First-principles data

Calculations on an isolated neutral Ge–La atom pair (lowest state found, E_int/V_nn, with V_nn the nuclear repulsion energy) with scalar-relativistic r²SCAN (remark: not checked against measurements) yield a screening function (0.3 Å apart) of 0.120, a screening function (0.35 Å apart) of 0.0951, a screening function (0.4 Å apart) of 0.0751, a screening function (0.45 Å apart) of 0.0592, a screening function (0.5 Å apart) of 0.0478 and a screening function (0.6 Å apart) of 0.0323.
Calculations on an isolated neutral Sn–Au atom pair (lowest state found, E_int/V_nn, with V_nn the nuclear repulsion energy) with scalar-relativistic r²SCAN (remark: not checked against measurements) yield a screening function (1.5 Å apart) of 0.000927, a screening function (1.6 Å apart) of 0.000602, a screening function (1.8 Å apart) of 0.000207, a screening function (2 Å apart) of 1.12e-05, a screening function (2.2 Å apart) of -8.2e-05 and a screening function (2.4 Å apart) of -0.000122.
With scalar-relativistic r²SCAN, we obtain for an isolated neutral Rb–In atom pair (lowest state found, E_int/V_nn, with V_nn the nuclear repulsion energy) (remark: not checked against measurements) a screening function (0.7 Å apart) of 0.0246, a screening function (0.8 Å apart) of 0.0171, a screening function (0.9 Å apart) of 0.0118, a screening function (1 Å apart) of 0.00834, a screening function (1.1 Å apart) of 0.00602 and a screening function (1.2 Å apart) of 0.00444.
Calculations on an isolated pair of neutral Ti and Os atoms (lowest electronic state found, the interaction energy over the bare nuclei's repulsion) with scalar-relativistic r²SCAN (remark: not checked against measurements) yield a screening function (0.7 Å apart) of 0.0193, a screening function (0.8 Å apart) of 0.0125 and a screening function (0.9 Å apart) of 0.00810.
With scalar-relativistic r²SCAN, we obtain for a free pair of neutral niobium atoms (lowest state found, E_int/V_nn, with V_nn the nuclear repulsion energy) (remark: not checked against measurements) a screening function (0.7 Å apart) of 0.0238, a screening function (0.8 Å apart) of 0.0166, a screening function (0.9 Å apart) of 0.0113, a screening function (1 Å apart) of 0.00754, a screening function (1.1 Å apart) of 0.00496 and a screening function (1.2 Å apart) of 0.00320.
Calculations on an isolated neutral C–Pt atom pair (lowest state found, E_int/V_nn, with V_nn the nuclear repulsion energy) with scalar-relativistic r²SCAN (remark: not checked against measurements; lacks spin-orbit coupling, which matters here) yield a screening function (0.8 Å apart) of 0.0150, a screening function (0.9 Å apart) of 0.00931, a screening function (1 Å apart) of 0.00552, a screening function (1.1 Å apart) of 0.00296, a screening function (1.2 Å apart) of 0.00120 and a screening function (1.3 Å apart) of 4.59e-06.
With scalar-relativistic r²SCAN, we obtain for an isolated neutral Ga–As atom pair (lowest state found, E_int/V_nn, with V_nn the nuclear repulsion energy) (remark: not checked against measurements) a screening function (0.25 Å apart) of 0.176, a screening function (0.3 Å apart) of 0.139, a screening function (0.35 Å apart) of 0.107, a screening function (0.4 Å apart) of 0.0842, a screening function (0.45 Å apart) of 0.0679 and a screening function (0.5 Å apart) of 0.0550.
Calculations on an isolated neutral Cl–V atom pair (lowest state found, E_int/V_nn, with V_nn the nuclear repulsion energy) with scalar-relativistic r²SCAN (remark: not checked against measurements) yield a screening function (0.5 Å apart) of 0.0739, a screening function (0.6 Å apart) of 0.0527 and a screening function (0.7 Å apart) of 0.0378.
With scalar-relativistic r²SCAN, we obtain for an isolated neutral Ar–Te atom pair (lowest state found, E_int/V_nn, with V_nn the nuclear repulsion energy) (remark: not checked against measurements) a screening function (1.2 Å apart) of 0.00716, a screening function (1.3 Å apart) of 0.00529, a screening function (1.4 Å apart) of 0.00385, a screening function (1.5 Å apart) of 0.00279, a screening function (1.6 Å apart) of 0.00201 and a screening function (1.8 Å apart) of 0.00105.
With scalar-relativistic r²SCAN, we obtain for an isolated neutral Ni–Br atom pair (lowest state found, E_int/V_nn, with V_nn the nuclear repulsion energy) (remark: not checked against measurements) a screening function (2 Å apart) of -0.000458.
Calculations on an isolated neutral S–Pb atom pair (lowest state found, E_int/V_nn, with V_nn the nuclear repulsion energy) with scalar-relativistic r²SCAN (remark: not checked against measurements; lacks spin-orbit coupling, which matters here) yield a screening function (1 Å apart) of 0.00819, a screening function (1.1 Å apart) of 0.00587, a screening function (1.2 Å apart) of 0.00420, a screening function (1.3 Å apart) of 0.00297, a screening function (1.4 Å apart) of 0.00202 and a screening function (1.5 Å apart) of 0.00130.
Calculations on an isolated neutral S–I atom pair (lowest state found, E_int/V_nn, with V_nn the nuclear repulsion energy) with scalar-relativistic r²SCAN (remark: not checked against measurements) yield a screening function (0.25 Å apart) of 0.182, a screening function (0.3 Å apart) of 0.145, a screening function (0.35 Å apart) of 0.115, a screening function (0.4 Å apart) of 0.0926, a screening function (0.45 Å apart) of 0.0757 and a screening function (0.5 Å apart) of 0.0631.